Computed values

DFT (r2SCAN) run on rhombohedral Li₄NBr in R3̄m, rhombohedral finished: shortest Li–N bond length = 1.90 Å, shortest Li–Br bond length = 2.63 Å